We ran HSE06 (partly with r2SCAN force constants) + T-matrix and Boltzmann transport on the Mo_Al defect in zincblende aluminium arsenide (defect density 1e20 cm-3, +1 charge state, 2 unpaired spins, electron-phonon scattering not included) (remark: the same calculation in r2SCAN missed its lab check on dopants that give free carriers; the defect's scattering is probably a little low; leaves out scattering by the defect's spin or reorientation) and found that its κL at 200 K is 55.3 W m-1 K-1, its κL at 400 K is 32.3 W m-1 K-1 and its κL at 600 K is 23.2 W m-1 K-1.
When an α-PbO2-type (TiO2)_8 cell with La occupying 2 and Mo occupying 1 of the Ti positions (lowest-energy configuration found, zero stress, space group P1) is calculated with r2SCAN+rVV10 (remark: not checked against measurements; the α-PbO2-type cell is partly reconstructed; the α-PbO2-type cell's phonons weren't tested), the smallest of the lattice parameters a, b and c is 4.742 Å, the intermediate unit-cell length is 5.168 Å, the largest lattice constant is 5.749 Å, the unit-cell volume per formula unit (V/Z) is 35.18 Å3 and the max. displacement from ideal site is 0.68 Å.
When the metathesis reaction MoOF4 + SiH2Cl2 → MoH(O)F3 + SiHCl2F in the gas phase is calculated with transition-state theory with Eckart tunneling on r2SCAN-D4//ωB97X-D3(BJ) (remark: not checked against measurements), the log10 of the high-pressure-limit rate constant (cm³ molecule⁻¹ s⁻¹) at 100 °C is -25.0, the log10 of the high-pressure-limit rate constant (cm³ molecule⁻¹ s⁻¹) at 200 °C is -22.9, the log10 of the high-pressure-limit rate constant (cm³ molecule⁻¹ s⁻¹) at 300 °C is -21.4 and the log10 of the high-pressure-limit rate constant (cm³ molecule⁻¹ s⁻¹) at 400 °C is -20.4.
We ran optB88-vdW//rev-vdW-DF2 on HCOOH on Ni(111) (remark: the same calculation in rev-vdW-DF2 missed its lab check on binding energies) and found that its harmonic-oscillator adsorption free energy at 10 Pa, 200 °C is 0.48 eV, its harmonic-oscillator adsorption free energy at 10 Pa, 300 °C is 0.72 eV and its harmonic-oscillator adsorption free energy at 10 Pa, 400 °C is 0.96 eV.
When the La_B defect in cubic boron monophosphide (charge q = 0, with off-site relaxation of La) is calculated with HSE06 (partly with r2SCAN force constants) + T-matrix (remark: not checked against measurements; from a small supercell, whose images affect the defect strongly; rough, as an atom is too loosely held to be harmonic; the force constants are rough), the ν_res for phonon scattering is 1.3 THz.
When a free pair of neutral bromine and xenon atoms (lowest state found, E(AB) − E(A) − E(B)) is calculated with scalar-relativistic Hartree-Fock (remark: not checked against measurements), the interatomic potential at 0.7 Å is 955.9 eV, the interatomic potential at 0.8 Å is 585.1 eV, the interatomic potential at 0.9 Å is 370.8 eV, the interatomic potential at 1 Å is 245.9 eV, the interatomic potential at 1.1 Å is 168.7 eV and the interatomic potential at 1.2 Å is 117.7 eV.
We ran GGA-PBEsol on hexagonal wurtzite AlN having Zn on 18.8% of its cation sites and compensating vacancies on 6.25% of its N sites (zero stress, one Al39Zn9N45 SQS supercell, coherent switching path through the planar layered-hexagonal structure) (remark: not checked against measurements) and found that its activation barrier for ferroelectric switching is 153.6 meV per formula unit and its energy of the switched state relative to the initial state, with the dopant sites unchanged is 18.8 meV per formula unit.
When a surface Mo atom (bonded to 10 Mo, and to C of the adsorbate; 0.1 Å above the adsorbate-free surface's top heavy atom; one of 2 alike) beside intact adsorbed 3-hexyne on clean Mo(110) (adsorbed at an areal density of 0.89/nm²) is calculated with r2SCAN+rVV10, the d_min(Mo–Mo) is 2.71 Å, the longest Mo–Mo bond length is 3.15 Å and the distance from surface Mo to the bonded C atom of the adsorbate is 2.14 Å.
We ran PBE0-D3(BJ)//ωB97X-D3(BJ) on the gas-phase dissociative electron attachment e⁻ + SnCpMe3 → SnCpMe2 + CH3⁻ (remark: not checked against measurements) and found that its thermochemical threshold at 0 K is 2.88 eV.
We ran r2SCAN+rVV10//rev-vdW-DF2 on CO adsorbed on Si-terminated NbSi2(10-12) (remark: the same calculation in rev-vdW-DF2 missed its lab check) and found that its binding energy to the surface (negative if bound) is -1.46 eV and its reaction energy to form it from the gases CH4, H2O and H2 is 1.61 eV.
We ran HSE06+rVV10 on r2SCAN+rVV10 geometries on single K atom on freestanding monolayer h-BN with one B vacancy (remark: not checked against measurements) and found that its penetration barrier through the sheet from the landing site is 5.82 eV.
When the Ag_i defect in α-aluminium oxide is calculated with HSE (remark: a lower state may be missing; this method missed its lab check), the minimum stable charge state is -1 e.